We ran LAK on r2SCAN geometries on an O atom (bonded to 1 In, 1 Ga and 1 Zn at 1.83 to 2.18 Å) in a-In–Ga–Zn–O with cation ratio In:Ga:Zn = 2:2:1 (undefected host, quenched structure no. 8) (remark: such values missed their lab check; a learned potential made the glass; the sign means little, as η is near 1) and found that its C_Q(¹⁷O) is -2.78 MHz.

When an adatom of silicon on the Si-terminated (011) facet of IrSi in the MnP structure (ideal bulk truncation, energetically most favorable termination) is calculated with RPBE + transition-state theory with r2SCAN vibrations (remark: the same calculation in r2SCAN missed its lab check on pure metals' adatoms; the perfect crystal would probably distort at 0 K; the crystal distorts easily, so it may depend on the cell), the log10 D_defect (cm²/s) at 300 °C, ⊥ [100] is -6.6.

We ran B2GP-PLYP-D3(BJ)//ωB97X-D3(BJ) on the gas-phase dissociation Ta(OMe)2 → Ta(OMe) + OCH3 (remark: not checked against measurements; a ground state's spin is unsure; spin-contaminated) and found that its bond dissociation energy (BDE) at 0 K is 5.67 eV.

We ran rev-vdW-DF2 on the band of the antisymmetric Si-H stretch of SiH2 bonded to C and Ge (one mode per cell) at the reacting site after the step SiH3CH3(g) → SiH2CH3* + H* (at neighbouring atoms of two dimers in one row (bare Ge and bare Ge)) on clean Si(001)-(2×1) surface (supercell cross-section 2.4 nm²) (remark: the product may have lower forms) and found that its harmonic wavenumber is 2146 cm⁻¹.

We ran r2SCAN+rVV10 on the etch step *RuCl + *Cl → RuCl2(g) (the Ru is an adatom, and takes Cl from the terrace) on Ru(0001) with 1.0×10¹⁴ Cl/cm² on its terrace (1.01 nm^2 surface supercell) (remark: not checked against measurements; a higher saddle may lie on the way) and found that its forward activation energy is 0.56 eV and its Ea,rev (from the adsorbed products) is 0.39 eV.

When gaseous RuI⁻ (quintet, anion of: ruthenium monoiodide) is calculated with B2GP-PLYP-D3(BJ)//ωB97X-D3(BJ) (remark: the triplet is spin-contaminated, so the true gap may differ much), the electronic energy difference (triplet minus quintet) is 0.34 eV.

We ran rev-vdW-DF2//r2SCAN+rVV10 on the reaction O-H* + Hf(NMe2)4 → O-Hf(NMe2)3* + HNMe2 (Hf(NMe2)4 = tetrakis(dimethylamido)hafnium) at a full inhibitor layer of (dimethylamino)trimethylsilane (bound by SiMe3(NMe2) + H* → SiC3H9* + C2H7N; 0.7 per nm²) on methylated amorphous SiO2 (a model of SiOCH), with 2.8 Si-CH3 and 1.4 OH per nm² (1.45 nm² cell) (remark: not checked against measurements; one patch of a glass that a learned potential made; the slab may have a lower form; the top may be a constrained point on the way into the layer) and found that its transition-state energy referenced to the reactants at infinite separation is -0.18 eV.

When the reaction Hf(NMe2)4 → Hf(NMe2)3* + NMe2* (Hf(NMe2)4 = tetrakis(dimethylamido)hafnium) at a full inhibitor layer of butylphosphonic acid (bound by BuPO3H2 → PC4H10O3* + ½ H2; 5.4 per nm²), less one molecule per cell, on bare (110) face of tungsten (simulation cell cross-section 1.48 nm²) is calculated with rev-vdW-DF2//r2SCAN+rVV10 (remark: not checked against measurements; from a constrained structure, not a true saddle; the inhibitors move aside, over an unknown barrier; the reference layer relaxed to a lower form), the transition-state energy referenced to the reactants at infinite separation is 8.14 eV, the energy barrier with respect to the adsorbed state is 8.74 eV and the transition-state destabilization by the inhibitor (positive if raised), inhibited minus uninhibited surface at their respective best sites is 11.14 eV.

We ran RPBE//r2SCAN+rVV10 on the reaction SnCl2* + F* + SiCl4(g) → SnCl3* + SiFCl3(g) at a top Sn atom (originally bonded to 6 F) on SnF4(001) (1.65 nm² cell) (remark: not checked against measurements; a state may be metastable) and found that its reaction energy of ligand uptake is -0.01 eV.

When H2O/Cu(100), clean surface (molecular adsorbate, areal density 0.99 nm⁻²) is calculated with vdW-DF2 (remark: the same calculation in r2SCAN+rVV10 missed its lab check), the adsorption energy E_ads (negative = exothermic) is -0.27 eV.

When the N–In pair (neutral atoms, isolated) (in the lowest electronic state located) is calculated with scalar-relativistic r2SCAN, the splitting between the two lowest-energy electron configurations found (R = 1.5 Å) is 0.62 eV, the splitting between the two lowest-energy electron configurations found (R = 1.6 Å) is 0.01 eV, the splitting between the two lowest-energy electron configurations found (R = 1.8 Å) is 0.77 eV and the splitting between the two lowest-energy electron configurations found (R = 2 Å) is 0.16 eV.

When the reaction nPrCOOH → C4H7O2* + H* (by O-H scission; nPrCOOH = butanoic acid) on amorphous HfO2 with 6.7 OH per nm² (1.19 nm² cell) is calculated with ωB97M-V//r2SCAN+rVV10 (remark: not checked against measurements; one patch of a glass that a learned potential made; other bonds change too), the reaction energy with the products still adsorbed, referenced to the separated reactants is -1.68 eV.

When monoclinic Os4Al13 in C2/m, No. 12 (relaxed using the r2SCAN functional, b the shortest axis and a the longest) is calculated with DFT (PBEsol), the average carrier speed at the Fermi level is 4.68 ×10⁵ m/s.

We ran harmonic transition-state theory on optB88-vdW//rev-vdW-DF2 on the reaction Mo(PhEt)2* → Mo(cyclo[C(CHCH3)CHCHCHCHCH])(PhEt)* + H* on Mo(110) precovered with 4.6 H per nm² (1.75 nm² cell, PhEt: ethylbenzene) (remark: the same calculation in rev-vdW-DF2 missed its lab check on clean surfaces' barriers; may be too fast, as any rise to the separated fragments isn't counted) and found that its log10 of the forward rate constant in s⁻¹ at 200 °C is 11.1, its log10 of the forward rate constant in s⁻¹ at 300 °C is 11.5 and its log10 of the forward rate constant in s⁻¹ at 400 °C is 11.8.

When gaseous GaHEt2⁺ (doublet, cation of: diethylhydridogallium) is calculated with ωB97X-D3(BJ), the zero-point energy EZP is 3.674 eV.

We ran LAK on an O vacancy in a stack of monoclinic HfO2(010) between TiN(001) electrodes (9.9 Å from the electrode's outer plane at interface 1, in the monoclinic HfO2, at a site bonded to 3 Hf, 9.4×10¹³ per cm²) (remark: one site in one model; not checked against measurements) and found that its E_f at the electrode's EF (O2 molecule reference) is 6.72 eV, its scavenging reaction energy, this site's O to an inner N site of the electrode with the N pushed interface-ward or into the interface, negative if favorable is 6.98 eV, its scavenging energy for moving this site's O into an existing N vacancy in the electrode (negative = favourable) is 2.28 eV and its ΔE(O: this site → nearer interface), negative if favorable is 0.18 eV.

When the Sn_In-v_Ga complex in monoclinic InGaZnO4 in P2/m, No. 10 (Ga and Zn ordered in rows, charge -1, spin 1/2, on the In site with 6 O at a mean 2.19 Å, about C1 symmetry, nucleus: In with 6 O at 2.13 to 2.31 Å, 4.82 Å from the atom with the most spin) is calculated with r2SCAN on HSE06 geometries, the quadrupolar coupling constant CQ of ¹¹⁵In is 208 MHz and the spin density integrated over the atom's Voronoi cell is 0.000 electrons.

When the removal of one surface atom as InBr(g) on initially bare InP(110), after adsorbing 4.1 HBr per nm² (1.47 nm² cell) is calculated with RPBE//r2SCAN+rVV10 (remark: not checked against measurements; an upper bound), the energy of removal at the most favourable site found, using surface ligands where any are needed is 1.85 eV.

When zinc-blende SiC (3C, F-43m) with 3.7% Al substitution on the C sublattice (1.8×10²¹ dopants/cm³) (neutral dopants arranged periodically, fixed undoped r2SCAN cell, without spin-orbit interaction) is calculated with HSE06 on r2SCAN geometries (remark: not checked against measurements; the valence band edge is ill-defined), the computed mean energy of the lowest minority-spin impurity band in the gap (above the valence band edge) is 0.87 eV, the computed bottom of the lowest minority-spin impurity band in the gap (above the valence band edge) is 0.62 eV, the computed top of the lowest minority-spin impurity band in the gap (above the valence band edge) is 2.19 eV, the lowest in-gap impurity-band occupancy (minority spin) is 88 %, the share on Al of the lowest minority-spin impurity band in the gap is 24 % and the share of the lowest minority-spin intragap impurity band carried by the host atoms adjacent to the Al dopant is 38 %.

When a water molecule taken up intact or as two OH groups by an amorphous oxide of indium, gallium and zinc in the atomic ratio 3:1:1 (at a site beside a void where it rests at charge 0 as two hydroxyls, with O bonded to In at 2.20 Å, In at 2.21 Å, In at 2.42 Å, and O bonded to Ga at 1.88 Å, In at 2.16 Å) is calculated with DD-PBE0 (remark: a learned potential made the glass; not checked against measurements, and a related check on crystals missed; one site in one model), the reaction energy for dissociation of the molecule into two hydroxyls is -0.96 eV.

We ran CCSD(T)//ωB97X-D3(BJ) on the gas-phase dissociation InMe(AsH3) → In(AsH3) + CH3 (remark: not checked against measurements) and found that its bond dissociation energy (BDE) at 0 K is 2.32 eV.

We ran transition-state theory on optB88-vdW//r2SCAN+rVV10 on the reaction [CHO2]* + MoO2Cl2 → Cl* + [CHO2]MoO2Cl* at a full inhibitor layer of HCOOH (bound by HCOOH + OH* → CHO2* + H2O; 4.5 per nm²), less one molecule per cell, on amorphous Al2O3 with 7.2 OH/nm² (1.11 nm² supercell, gas pressure 10 Pa) (remark: not checked against measurements; one patch of a glass that a learned potential made; other bonds change too; the slab has a lower form; with estimated vibrations) and found that its log10 of the first-order rate constant for reaction of the adsorbed species, in s⁻¹, at 400 °C is 5.8.

We ran rev-vdW-DF2 on 4-atom silver cluster on an unsupported MoS2 monolayer with one out of 16 upper-layer S atoms missing (prior to any reaction with the substrate) (remark: the same calculation in r2SCAN+rVV10 missed its lab check; the flat form isn't level) and found that its energy of the heaped or upright form less the flat-lying form is -0.23 eV.

We ran ωB97M-V/SMD//B3LYP-D4 on the fifth intermediate in the aqueous cleavage of the Si-N bond of Si(NH2)2F-NHSiH3 (a cluster model of silicon nitride) by water (helped by NH4⁺) (3 further explicit waters, etchant at 1 mol/L, associative path; at this point: adduct) and found that its Si-N Wiberg bond order (bond to the leaving group) is 0.61, its charge of the central Si in Knizia's intrinsic atomic orbital scheme is 1.80 e and its net atomic charge of the leaving N from IAO population analysis is -1.17 e.